| crystal | case | functional | remark | result |
|---|---|---|---|---|
| stack of α-In2Se3 (fourfold side down), α-In2Se3 (fourfold side up) and α-In2Se3 (fourfold side down) (bottom to top) in AbBcA BaCcB CaAbC stacking | sites lettered from the bottom, anions in capitals | r²SCAN+rVV10 | not checked against measurements | lattice constant (fixed at the lone layer's) 4.028 Å; magnitude of the electrostatic potential step across a lone α-In2Se3 layer on this lattice 1.364 V; interlayer binding energy (per interface) 15.64 meV/Å²; electrostatic potential step (vacuum above minus below) -1345.7 mV; out-of-plane 2D polarization (positive upward) -11.915 pC/m |
| a-InGaZnO (In:Ga:Zn = 2:1:3) | O atom (bonded to 3 In and 1 Zn; 3.61 Å from the defect) at interstitial H (charge +1; as a hydroxyl; nearest metals Zn at 2.5 Å, In at 2.7 Å, In at 2.7 Å, In at 2.7 Å and Zn at 2.9 Å) | r2SCAN | not checked against measurements; a learned potential made the glass; includes a lasting rearrangement of the glass; without the cell's charged background, about 0.2 eV higher per unit of positive charge; with the core hole its sign may differ | initial-state O 1s binding-energy shift (relative to its element's mean in the defect-free film) 0.30 eV; initial-state O 1s binding-energy shift (relative to the same atom without the defect) 0.11 eV |
| a-InGaZnO (In:Ga:Zn = 4:1:1) | O atom (neighbours In at 2.06 Å (which has 4 O), Ga at 2.14 Å (5 O), In at 2.19 Å (5 O), Zn at 2.28 Å (5 O); 2.59 Å from the defect) at an O vacancy (charge +2; the missing O was bonded to 3 In and 1 Ga; nearest metals In at 2.2 Å, In at 2.4 Å, Ga at 2.6 Å, In at 2.8 Å and In at 3.8 Å) | r²SCAN with a full core hole | such values missed their lab check; a learned potential made the glass | shift of the onset of the O K-edge absorption (relative to the same atom without the defect) -1.38 eV; shift of the centroid of the O K-edge absorption (relative to the same atom without the defect) -0.33 eV |
| α-cristobalite SiO2(101) with 4.9 single silanols per nm² | O atom (in C6H18N3O3Sn; bonded to H and O; donating an H bond to O) of the adsorbed product of the step O-Sn(NMe2)3* + O3 → O-Sn(NMe2)2(NMeCH2-OOOH)* (earlier: Sn(NMe2)4 binds at O-H and loses NMe2 as HNMe2), coverage 0.61 per nm² | r²SCAN on r²SCAN+rVV10 geometries | the product may have lower forms; less sure, as electrons probably drifted into a level that the hole pulls down | Bader charge of O (with the core hole, counting its charge) -0.39 e; adsorbate's gain of Bader electrons with the core hole (which overstates the charge transfer) 0.10 |